Calculated properties

α-cristobalite SiO2(101) with a single-silanol density of 4.9 nm⁻², band of the Si-O stretch of OH bonded to Si (mixed with the motion of the slab's own bonds; bend of CH bonded to two C and Ir; one mode per cell) at the reacting site after the step O-H* + Ir(MeCp)(chd) → O-Ir(chd)* + MeCpH (chd = 1,3-cyclohexadiene), slab model with a cell area of 1.6 nm²; r2SCAN+rVV10 (remark: not checked against measurements; the product may have lower forms); IR intensity per cell from the dynamic dipole normal to the surface 2.5 km/mol